r2SCAN + T-matrix and Boltzmann transport gives C on O's site in α-Al2O3 in R-3c (charge +4, C relaxed off the site, like an interstitial beside a vacancy, no free-carrier scattering, averaged over directions) (remark: this method missed its lab check on dopants that give free carriers; the defect's scattering is probably a little low) a phononic thermal conductivity at 300 K with 1 × 10¹⁷ defects per cubic centimeter of 39.5 W/(m·K), a 300 K lattice thermal conductivity at a defect density of 1E18 cm-3 of 39.2 W/(m·K), a phonon thermal conductivity at 300 K and a defect density of 1 × 10¹⁹ cm⁻³ of 36.9 W/(m·K), a lattice thermal conductivity at 300 K for a defect concentration of 1 × 10²⁰ cm⁻³ of 25.6 W/(m·K) and a κ_L at 300 K with 1 × 10²¹ defects/cm³ of 12.0 W/(m·K).

HSE06 (partly with r2SCAN force constants) + T-matrix and Boltzmann transport predicts that calcium at the gallium position (CaGa) in wurtzite GaN (charge -1, no free-carrier scattering, 1e20 defects/cm³, averaged over directions) (remark: the same calculation in r2SCAN missed its lab check on dopants that give free carriers) has a κ_L (300 K, defect mass perturbation only) of 194 W/(m·K).

HSE06 (partly with r2SCAN force constants) + T-matrix and Boltzmann transport gives phosphorus at the nitrogen position (PN) in 2H-AlN (neutral, 1e20 defects/cm³) (remark: the same calculation in r2SCAN missed its lab check) a κ_lat perpendicular to c at 300 K of 187 W/(m·K) and a κ_L ∥ c at 300 K of 179 W/(m·K).

PBEsol (partly with r2SCAN force constants) + T-matrix and Boltzmann transport predicts that a vacancy on C's site in 4H-SiC (4H polytype, quasi-cubic (k) C site, charge +2, no free-carrier scattering, 1e20 defects/cm³, averaged over directions) (remark: the same calculation in r2SCAN missed its lab check on dopants that give free carriers; the defect's scattering is probably a little low; from a small supercell, whose images affect the defect strongly; a lower structure may have been missed; this charge state may not be the stable one) has a κ_lat at 300 K with boundary scattering (L = 20 nm) of 23.7 W/(m·K), a κ_lat at 300 K with boundary scattering (L = 100 nm) of 47.4 W/(m·K) and a κ_lat at 300 K with boundary scattering (L = 1000 nm) of 81.1 W/(m·K).

HSE06 (partly with r2SCAN force constants) + T-matrix and Boltzmann transport predicts that oxygen on a lattice site (OC) in cubic diamond (C) (neutral, 2 unpaired electrons) (remark: the same calculation in r2SCAN missed its lab check; leaves out scattering by the defect's spin or reorientation; from a small supercell, whose images affect the defect strongly) has a phononic thermal conductivity at 300 K with 1 × 10¹⁷ defects per cubic centimeter of 2600 W/(m·K), a 300 K lattice thermal conductivity at a defect density of 1E18 cm-3 of 2490 W/(m·K), a phonon thermal conductivity at 300 K and a defect density of 1 × 10¹⁹ cm⁻³ of 1870 W/(m·K), a lattice thermal conductivity at 300 K for a defect concentration of 1 × 10²⁰ cm⁻³ of 890 W/(m·K) and a κ_L at 300 K with 1 × 10²¹ defects/cm³ of 349 W/(m·K).

HSE06 (partly with r2SCAN force constants) + T-matrix and Boltzmann transport predicts that nitrogen at the oxygen position (NO) in MgO in Fm-3m (charge +1, 2 unpaired electrons, no free-carrier scattering, 1e20 defects/cm³) (remark: the same calculation in r2SCAN missed its lab check on dopants that give free carriers; leaves out scattering by the defect's spin or reorientation) has a κ_L (300 K, defect mass perturbation only) of 54.8 W/(m·K).

PBEsol (partly with r2SCAN force constants) + T-matrix and Boltzmann transport gives a vacancy on O's site in beta-Ga2O3 in C2/m (threefold (two tetrahedral Ga neighbors) O site, charge +2, no free-carrier scattering, 1e20 defects/cm³, averaged over directions) (remark: the same calculation in r2SCAN missed its lab check on dopants that give free carriers; the defect's scattering is probably a little low; a lower structure may have been missed; this charge state may not be the stable one) a κ_lat at 300 K with boundary scattering (L = 20 nm) of 4.67 W/(m·K), a κ_lat at 300 K with boundary scattering (L = 100 nm) of 6.97 W/(m·K) and a κ_lat at 300 K with boundary scattering (L = 1000 nm) of 10.2 W/(m·K).

HSE06 (partly with r2SCAN force constants) + T-matrix and Boltzmann transport predicts that indium at the aluminum position (InAl) in zincblende AlAs in F-43m (neutral, 1e20 defects/cm³) (remark: the same calculation in r2SCAN missed its lab check) has a κ_lat at 300 K with boundary scattering (L = 20 nm) of 7.60 W/(m·K), a κ_lat at 300 K with boundary scattering (L = 100 nm) of 16.2 W/(m·K) and a κ_lat at 300 K with boundary scattering (L = 1000 nm) of 27.8 W/(m·K).

PBEsol (partly with r2SCAN force constants) + T-matrix and Boltzmann transport predicts that carbon at the boron position (CB) in c-BN (charge -1, C relaxed off the site, no free-carrier scattering, 1e20 defects/cm³) (remark: the same calculation in r2SCAN missed its lab check on dopants that give free carriers; the defect's scattering is probably a little low) has a lattice thermal conductivity κ_L at 300 K including only the force-constant perturbation of the defect of 467 W/(m·K).

HSE06 (partly with r2SCAN force constants) + T-matrix and Boltzmann transport predicts that hafnium at the germanium position (HfGe) in zincblende Ge0.5Si0.5 in F-43m (ordered model, neutral, Hf relaxed off the site, 1e20 defects/cm³) (remark: the same calculation in r2SCAN missed its lab check; from a small supercell, whose images affect the defect strongly; the real, disordered material conducts heat much less well) has a κ_L (300 K, defect mass perturbation only) of 53.2 W/(m·K) and a lattice thermal conductivity κ_L at 300 K including only the force-constant perturbation of the defect of 38.5 W/(m·K).

r2SCAN + T-matrix and Boltzmann transport predicts that Se on O's site in wurtzite ZnO in P63mc (neutral, 1e20 defects/cm³, averaged over directions) (remark: this method missed its lab check) has a κ_lat at 300 K with boundary scattering (L = 20 nm) of 9.27 W/(m·K), a κ_lat at 300 K with boundary scattering (L = 100 nm) of 16.1 W/(m·K) and a κ_lat at 300 K with boundary scattering (L = 1000 nm) of 23.7 W/(m·K).

HSE06 (partly with r2SCAN force constants) + T-matrix and Boltzmann transport gives carbon at the gallium position (CGa) in zincblende GaAs (charge -1, no free-carrier scattering, 1e20 defects/cm³) (remark: the same calculation in r2SCAN missed its lab check on dopants that give free carriers; the defect's scattering is probably a little low; from a small supercell, whose images affect the defect strongly; the force constants are rough) a κ_lat at 300 K with boundary scattering (L = 20 nm) of 5.55 W/(m·K), a κ_lat at 300 K with boundary scattering (L = 100 nm) of 10.0 W/(m·K) and a κ_lat at 300 K with boundary scattering (L = 1000 nm) of 15.8 W/(m·K).

r2SCAN + T-matrix and Boltzmann transport predicts that C on O's site in rutile GeO2 in P42/mnm (neutral, 1e20 defects/cm³, averaged over directions) (remark: this method missed its lab check; the change in the bonds probably reaches beyond the atoms calculated) has a κ_lat at 300 K with boundary scattering (L = 20 nm) of 14.0 W/(m·K), a κ_lat at 300 K with boundary scattering (L = 100 nm) of 24.7 W/(m·K) and a κ_lat at 300 K with boundary scattering (L = 1000 nm) of 37.4 W/(m·K).

HSE06 (partly with r2SCAN force constants) + T-matrix and Boltzmann transport gives zirconium at the indium position (ZrIn) in cubic In2O3 (C2-symmetric In site, charge +1, no free-carrier scattering, 1e20 defects/cm³) (remark: the same calculation in r2SCAN missed its lab check on dopants that give free carriers; the defect's scattering is probably a little low) a κ_lat at 300 K with boundary scattering (L = 20 nm) of 3.70 W/(m·K), a κ_lat at 300 K with boundary scattering (L = 100 nm) of 6.11 W/(m·K) and a κ_lat at 300 K with boundary scattering (L = 1000 nm) of 10.1 W/(m·K).

PBEsol (partly with r2SCAN force constants) + T-matrix and Boltzmann transport predicts that silver in an interstitial position (Ag_i) in diamond cubic Si (charge +1, no free-carrier scattering) (remark: the same calculation in r2SCAN missed its lab check on dopants that give free carriers; rough, as it's largely extrapolated to long waves) has a κ_L at 300 K with 1 × 10²¹ defects/cm³ of 17.7 W/(m·K).

HSE06 (partly with r2SCAN force constants) + T-matrix and Boltzmann transport gives gold at the tin position (AuSn) in rutile SnO2 in P42/mnm (charge +1, no free-carrier scattering, 1e20 defects/cm³, averaged over directions) (remark: the same calculation in r2SCAN missed its lab check on dopants that give free carriers; the defect's scattering is probably a little low) a lattice thermal conductivity κ_L at 300 K including only the force-constant perturbation of the defect of 42.1 W/(m·K).

PBEsol (partly with r2SCAN force constants) + T-matrix and Boltzmann transport predicts that magnesium at the beryllium position (MgBe) in wurtzite BeO (neutral, averaged over directions) (remark: the same calculation in r2SCAN missed its lab check) has a phononic thermal conductivity at 300 K with 1 × 10¹⁷ defects per cubic centimeter of 371 W/(m·K), a 300 K lattice thermal conductivity at a defect density of 1E18 cm-3 of 367 W/(m·K), a phonon thermal conductivity at 300 K and a defect density of 1 × 10¹⁹ cm⁻³ of 335 W/(m·K), a lattice thermal conductivity at 300 K for a defect concentration of 1 × 10²⁰ cm⁻³ of 208 W/(m·K) and a κ_L at 300 K with 1 × 10²¹ defects/cm³ of 76.5 W/(m·K).

HSE06 (partly with r2SCAN force constants) + T-matrix and Boltzmann transport predicts that arsenic at the silicon position (AsSi) in beta-Si3N4 in P63/m (charge +1, no free-carrier scattering, 1e20 defects/cm³, averaged over directions) (remark: the same calculation in r2SCAN missed its lab check on dopants that give free carriers; the defect's scattering is probably a little low; this method makes the pure crystal's conductivity far too high) has a lattice thermal conductivity κ_L at 300 K including only the force-constant perturbation of the defect of 191 W/(m·K).

r2SCAN + T-matrix and Boltzmann transport gives boron at the hafnium position (BHf) in baddeleyite-type HfO2 (charge -1, B relaxed off the site, like an interstitial beside a vacancy, no free-carrier scattering, 1e20 defects/cm³, averaged over directions) (remark: this method missed its lab check on dopants that give free carriers; the defect's scattering is probably a little low; the host's anharmonic force constants fit less well than usual) a lattice thermal conductivity κ_L at 300 K including only the force-constant perturbation of the defect of 9.32 W/(m·K).

PBEsol (partly with r2SCAN force constants) + T-matrix and Boltzmann transport gives Ge on Sb's site in AlSb in F-43m (charge -1, no free-carrier scattering, 1e20 defects/cm³) (remark: the same calculation in r2SCAN missed its lab check on dopants that give free carriers; the defect's scattering is probably a little low) a κ_lat at 300 K with boundary scattering (L = 20 nm) of 4.48 W/(m·K), a κ_lat at 300 K with boundary scattering (L = 100 nm) of 10.2 W/(m·K) and a κ_lat at 300 K with boundary scattering (L = 1000 nm) of 20.4 W/(m·K).

r2SCAN + T-matrix and Boltzmann transport gives Mg on In's site in ZnInGaO4 in R3m (ordered model, charge +1, no free-carrier scattering, 1e20 defects/cm³) (remark: this method missed its lab check on dopants that give free carriers; the defect's scattering is probably a little low; the real, disordered material conducts heat much less well) a κ_lat perpendicular to c at 300 K of 19.8 W/(m·K) and a κ_L ∥ c at 300 K of 15.9 W/(m·K).

r2SCAN + T-matrix and Boltzmann transport gives magnesium at the gallium position (MgGa) in cubic GaSb (charge -1, no free-carrier scattering, 1e20 defects/cm³) (remark: this method missed its lab check on dopants that give free carriers; the defect's scattering is probably a little low) a κ_lat at 300 K with boundary scattering (L = 20 nm) of 3.89 W/(m·K), a κ_lat at 300 K with boundary scattering (L = 100 nm) of 8.07 W/(m·K) and a κ_lat at 300 K with boundary scattering (L = 1000 nm) of 15.1 W/(m·K).